DFT results

1. Mg3Pt3Sn2Ge in Imm2: DFT-r2SCAN density 8.93 g/cm³, energy above competing phases 17 meV/atom, cohesive energy 4.30 eV/atom, states at Fermi level 0.42 per eV per atom